NbMn$_{2}$B$_{2}$C [Cmmm] was studied in GGA-PBE, where its magnetic moment per atom equals 0.00 μB per atom.
NaTl$_{3}$Se$_{4}$ [I422] was studied in r²SCAN, where its magnetic moment per atom equals 0.00 μB per atom.
Li3MnC [P3m1] was studied in r²SCAN, where its magnetic moment per atom equals 0.42 μB per atom.
Within HSEsol, Cu$_{2}$SnS$_{3}$ [Cc] is found to have a magnetic moment per atom of 0.00 μB per atom.
Within r²SCAN, YCd$_{4}$O(BO$_{3}$)$_{3}$ [Cm] is found to have a magnetic moment per atom of 0.00 μB per atom.
Within r2SCAN+U+rVV10, Fe$_{3}$Mo$_{2}$Cl$_{12}$ [P1] is found to have a magnetic moment per atom of 0.24 μB per atom.
AlAsO4 [Cmmm] was studied in GGA-PBE, where its magnetic moment per atom equals 0.00 μB per atom.
PaRhP [P6$_{3}$/mmc] was studied in r2SCAN+rVV10, where its magnetic moment per atom equals 0.00 μB per atom.
Within HSE, Ba14Er5NbO24 [R-3] (remark: 4f moments left out) is found to have a magnetic moment per atom of 0.00 μB per atom.
Within r2SCAN+U, Cd$_{2}$FeOCl$_{5}$ [C2/m] is found to have a magnetic moment per atom of 0.00 μB per atom.
Na3In2Bi2Sb [Cmcm] was studied in r2SCAN+rVV10, where its magnetic moment per atom equals 0.00 μB per atom.
Within r²SCAN, IrOF$_{3}$ [Cc] is found to have a magnetic moment per atom of 0.00 μB per atom.
NbTc [Pm$\bar{3}$m] was studied in r²SCAN, where its magnetic moment per atom equals 0.00 μB per atom.
Within HSE, LiBO2 [I-42d] is found to have a magnetic moment per atom of 0.00 μB per atom.
Within HSEsol, RbTlBr$_{3}$ [Fm$\bar{3}$m] is found to have a magnetic moment per atom of 0.00 μB per atom.
InIBr$_{2}$ [C2/m] was studied in optB86b-vdW, where its magnetic moment per atom equals 0.00 μB per atom.
Within GGA-PBE, GdSF [P4/nmm] is found to have a magnetic moment per atom of 0.00 μB per atom.
Within r²SCAN, Ba$_{2}$CuO$_{2}$(CO$_{3}$) [I$\bar{4}$2m] is found to have a magnetic moment per atom of 0.00 μB per atom.
K$_{2}$Mn$_{3}$S$_{4}$ [Pccm] was studied in r2SCAN+rVV10 (remark: the magnetic order is undecided), where its magnetic moment per atom equals 0.04 μB per atom.
CsTeF$_{7}$ [Cmcm] was studied in GGA-PBE, where its magnetic moment per atom equals 0.00 μB per atom.
MgS$_{2}$ [Pbca] was studied in r²SCAN, where its magnetic moment per atom equals 0.00 μB per atom.
Within r2SCAN+U, MnTiCl$_{5}$ [C2/m] is found to have a magnetic moment per atom of 0.00 μB per atom.
RbMgVO4 [R3] was studied in r²SCAN, where its magnetic moment per atom equals 0.00 μB per atom.
Y2AuIn [P4/mmm] was studied in GGA-PBE, where its magnetic moment per atom equals 0.00 μB per atom.
Within r²SCAN, PdCuSn [Pnma] is found to have a magnetic moment per atom of 0.00 μB per atom.
Na$_{4}$Mn$_{2}$(P$_{2}$O$_{7}$)F$_{6}$ [P2/c] was studied in r2SCAN+U (remark: the magnetic order is undecided), where its magnetic moment per atom equals 0.00 μB per atom.
Within GGA-PBE, Hf3Ni3Sb4 [I-43d] is found to have a magnetic moment per atom of 0.00 μB per atom.
Pb$_{3}$GeO$_{5}$ [P1] was studied in r2SCAN+rVV10, where its magnetic moment per atom equals 0.00 μB per atom.
BiHgO$_{2}$Br [C2/c] was studied in r2SCAN+D4, where its magnetic moment per atom equals 0.00 μB per atom.
YFe4Al4Si4 [I4/mmm] was studied in r²SCAN, where its magnetic moment per atom equals 0.00 μB per atom.
Na2Ag2F9 [C2/m] was studied in r²SCAN (remark: the magnetic order is undecided), where its magnetic moment per atom equals 0.00 μB per atom.
Within r2SCAN+rVV10, Cs$_{2}$BaCdSb$_{2}$ [Pmc2$_{1}$] is found to have a magnetic moment per atom of 0.00 μB per atom.